First-principles data

DFT (PBEsol) run on tetragonal MoGeSi (#107) finished: volume = 14.1 Å^3/atom